First-principles data

With HSE06 hybrid DFT, we obtain for BaAu2Ga2 [I4/mmm] (+0.75% uniaxial strain along [001]) a frequency of the lowest Γ-point optical mode (negative values denote imaginary frequencies) of 55.49 cm⁻¹. Calculations on CuIr2Hf [#139] with PET-OMat-S (machine-learned potential) yield a frequency of the lowest Γ-point optical mode (negative values denote imaginary frequencies) of 103.7 cm⁻¹. Calculations on NbZrGe2Sb2 [#99] with PBEsol+DMFT yield a largest paramagnetic-state d-shell local moment at long times of 0.008 Bohr magnetons, an instantaneous d-shell moment (maximum over sites) of 1.732 Bohr magnetons and a quasi-particle mass in units of the bare band mass of 1.038. Calculations on Cd2Pt2La [#139] with MACE-MPA-0 (machine-learned potential) yield a bulk modulus B_0 of 82 GPa. Calculations on ordered Mg0.25Zn0.75S [#215] (-3% (001) biaxial strain) with OFR2 yield a V/N of 19.5 Å³ per atom. With r²SCAN-L, we obtain for ScAlSn [Cmcm] a DOS near E_F (about ±0.2 eV) of 0.417 states/eV per atom. With r²SCAN+SOC, we obtain for Al2ZnTi3 [#123] a formation energy from the elements of -0.38 eV/atom. Calculations on TlCs4I4Cl [#79] with DFT-LDA (remark: doubtful: it includes the strain energy of another functional's geometry) yield a mixing energy relative to Cs4TlCl5 and Cs4TlI5 in the I4 structure of 4.554 meV per atom. Calculations on WNb2Si6 [#21] with PET-MAD-S 1.6 (machine-learned potential) yield a V/N of 14.0 Å³ per atom. Calculations on MgHfP2 [R-3m] with r²SCAN+SOC yield a DOS near E_F (about ±0.4 eV) of 0.132 states/eV per atom. With HSE06 hybrid DFT, we obtain for MgSrGe [#62] a V/N of 25.9 Å³ per atom. With SOGGA, we obtain for MgCuIr2 [#35] a V/N of 14.1 Å³ per atom. With GW (G0W0@HSE06), we obtain for ZnKRbO2 [#107] a calculated electronic band gap of 4.56 eV. With r²SCAN+D3(BJ)-ATM, we obtain for In2CaS3O [#8] (remark: doubtful: it includes the strain energy of another functional's geometry) a formation energy from the elements of -1.49 eV/atom. Calculations on Si3CGe2 [#119] with HSE06 hybrid DFT yield a calculated electronic band gap of 0.00 eV. With DFT (PBEsol), we obtain for ZnSiN2 [#160] an elastic constant C13 of 95.64 GPa, an elastic constant C33 of 369.6 GPa, an elastic constant C44 of 77.25 GPa, an isotropic Poisson ratio (VRH) of 0.285, a polycrystalline longitudinal sound velocity of 8.015 km/s and an aggregate shear-wave velocity V_S of 4.398 km/s. With r2SCAN meta-GGA, we obtain for ordered La3Zn0.5Cd1.5 [#38] a mean bond length at the Cd site for 8-fold coordination of 3.366 Å. Calculations on ZnPdSrBa [#160] with DFT (PBEsol) yield a room-temperature resistivity of 30.8 micro-ohm cm. Calculations on LaNiZnGa2 [I-4m2] with HSE06 hybrid DFT yield a DOS near E_F (about ±0.2 eV) of 0.564 states/eV per atom. Calculations on Mn2W [#227] with DFT (PBEsol) yield a formation energy from the elements of -0.13 eV/atom. Calculations on GeBiTe3 [#148] (at the lattice parameters of SiBiTe3) with rVV10 (remark: without LO-TO splitting) yield a maximum zone-center phonon frequency (no LO-TO splitting) of 264 cm⁻¹. With r2SCAN meta-GGA, we obtain for ordered In0.4Al0.6P0.4Sb0.6 [#160] a V/N of 27.8 Å³ per atom. As measured, HfO2 (P21/c) has a thermal conductivity of 1.67 W/(m K) (monoclinic, 311 K). With r2SCAN meta-GGA, we obtain for monoclinic HfO2 [P21/c] a frequency of the lowest Γ-point optical mode (negative values denote imaginary frequencies) of 113.1 cm⁻¹, a mean phonon thermal conductivity κ_ph at a temperature of 300 K of 12.45 W/m-K and a mean phonon thermal conductivity κ_ph at 300 K, excluding phonon-isotope scattering of 12.50 W/m-K. Calculations on ordered MgSe0.5Te0.5 [#122] (+1.5% (100) biaxial strain) with WC yield a V/N of 29.8 Å³ per atom.